Compound, System, Functional, Remark, Quadrupole coupling C_Q of ⁷¹Ga [MHz]
amorphous InGaZnO4, "Ga atom (bonded to 5 O; to 4 O without the defect; 3.60 Å from the defect) at interstitial H (charge -1; as a hydroxyl; nearest metals Zn at 2.4 Å, Zn at 2.5 Å, In at 2.6 Å, Zn at 3.0 Å and Ga at 3.4 Å)", HSE06 on r2SCAN geometries, "such values missed their lab check; a learned potential made the glass; metals trap two of the electrons, and in HSE06 such forms are almost never as stable as charge +1; the sign means little, as η is near 1", -11.8